HSE06 with spin-orbit coupling run on InSe [C2/m] finished: calculated band gap = 1.38 eV; vs experiment: InSe (γ, R3m): band gap 1.25 eV (single crystal, 298 K, PL peak energy, exfoliated multilayer flake about 20 nm thick, photoluminescence)
r2SCAN meta-GGA run on Li2MgZnAs2 [I-42d] finished: bulk modulus B = 55 GPa
r2SCAN meta-GGA run on Ca6MnO8(100) slab [Fm-3m] finished: surface formation energy = 0.75 J m⁻²
r2SCAN meta-GGA run on Sc2Os3Al(10-11) slab [P63/mmc] finished: surface formation energy = 2.23 J m⁻²